Calculated properties

Calculations on TiCuF6 (P-1, triclinic) with r2SCAN+U yield a volume of 13 Å³ per atom.
Calculations on Li3Pu2HfSe6 (C2/m) with DFT (r2SCAN) yield a mean Bader charge (Li) of 0.91 e, a mean Bader charge (Pu) of 1.61 e, a mean Bader charge (Hf) of 2.06 e and a mean Bader charge (Se) of -1.33 e.
Calculations on the 193Ir Mössbauer spectrum of IrRuMnTa (F-43m, cubic) with DFT (r2SCAN) yield an isomer shift against Ir metal (Ir) of 0.78 mm/s and a quadrupole splitting (Ir) of 0.00 mm/s.
Calculations on C2H6CdCl2N10 (P21/c) with r2SCAN+rVV10 yield an elastic constant (C44) of 18.9 GPa, an elastic constant (C55) of 12.3 GPa, an elastic constant (C66) of 5.2 GPa, an elastic constant (C15) of 2.5 GPa, an elastic constant (C25) of 7.7 GPa and an elastic constant (C35) of 12.0 GPa.
With DFT (r2SCAN), we obtain for MnLaN2 (Pmmn, orthorhombic) a bulk over shear modulus of 1.75, a longitudinal sound speed of 6.48 km/s, a transverse sound speed of 3.69 km/s, a mean sound speed of 4.10 km/s, a Debye temperature of 514 K and a minimum lattice thermal conductivity of 1.4 W/(m K).
Calculations on InZnRhLa2 (P21/m, monoclinic) with DFT (r2SCAN) yield an electrons per atom (filled shells, La 5d) of 2.2, a band centre from the Fermi level (filled shells, La 5d) of -2.01 eV, an electrons per atom (filled shells, La 4f) of 0.2, a band centre from the Fermi level (filled shells, La 4f) of -1.66 eV, an electrons per atom (filled shells, Rh 4d) of 8.4 and a band centre from the Fermi level (filled shells, Rh 4d) of -2.45 eV.
Calculations on LaPt2In7 (I4/mmm) with DFT (r2SCAN) yield a formation energy of -0.6 eV per atom.
With DFT (r2SCAN), we obtain for In3PdSc4 (P4/mmm, tetragonal) a plasma frequency of 3.68 eV, a rms Fermi velocity of 4.15 ×10⁵ m/s, a resistivity times mean free path of 16.7 ×10⁻¹⁶ Ω m², a lowest plasma frequency of 2.89 eV, a highest plasma frequency of 4.02 eV and a resistivity times mean free path along best axis of 14.2 ×10⁻¹⁶ Ω m².